r²SCAN predicts that an O atom (bonded to 2 In, 1 Ga and 1 Zn; 2.40 Å from the defect) at an O vacancy (charge +2; the missing O was bonded to 2 In, 1 Ga and 1 Zn; nearest metals Ga at 2.2 Å, Zn at 2.4 Å, In at 2.4 Å, In at 3.0 Å and Zn at 3.4 Å) in amorphous InGaZnO4 (remark: not checked against measurements; a learned potential made the glass; without the cell's charged background, about 0.2 eV higher per unit of positive charge; with the core hole its sign may differ) has an O 1s binding energy shift in the initial-state approximation, relative to the O mean in the pristine film of 0.34 eV and a change in the atom's initial-state O 1s binding energy on introducing the defect of 0.40 eV.